Simulation summary

Na4MgSi2Se6 [C2, no. 5] was studied in HSE06's gap, shifted by Allen-Heine-Cardona theory (r²SCAN) and a learned potential's expansion (of a structure that only it relaxed), where its renormalised energy gap at 300 K based on r2SCAN phonons equals 3.26 eV.